First-principles data

When Br₄CsInK₂ in #139 is calculated with LDA, the conduction-band effective mass is 0.51 m₀.